Calculated properties

Calculations on an In atom (bonded to 5 O at 2.07 to 2.34 Å) in glassy InGaZnO<sub>4</sub> (pristine, quenched model 8) with LAK on r2SCAN geometries (remark: such values missed their lab check, which had only other elements; a learned potential made the glass) yield a QCC C_Q for In-115 of 254 MHz.